Computed values

Within r2SCAN+rVV10, the (112) surface of MgHf9Ga2Sb4 in I-42m is found to have an E_surf of 1.78 J m-2. The (110) surface of Ba8HfTi7O24 in I4mm was studied in r2SCAN meta-GGA, where its E_surf equals 1.36 J m-2.